First-principles data

| formula | method | remark | result |
|---|---|---|---|
| bixbyite-type Sc2O3(110) with an Y(0001) overlayer | r²SCAN+rVV10 | this method failed a lab check: a work of adhesion's change between two substrates | interfacial cleavage energy 1.73 J/m²; work of adhesion (capped at twice the metal surface energy) 1.73 J/m²; Young–Dupré contact angle 64.3 degrees |
| I41/amd TiO2(112) on Pmc21 AlGaN2(100) [wurtzite (11-20)] | r²SCAN+rVV10 | - | work of separation (WoS) 2.88 J/m²; shortest interatomic distance across the interface 1.75 angstrom; interfacial dipole 1.10 eV |
| P-6m2 InSe(0001) on I41/amd LuVO4(100) | r²SCAN+rVV10 | - | work of separation (WoS) 0.275 J/m²; shortest interatomic distance across the interface 3.09 angstrom; interfacial dipole 0.0333 eV |
| trigonal SrSb2O6(11-20) with a rhombohedral Al2O3(01-12) overlayer, coincidence cell 2 | r²SCAN+rVV10 | - | work of separation (WoS) 1.57 J/m²; shortest interatomic distance across the interface 1.80 angstrom; interfacial dipole -0.355 eV |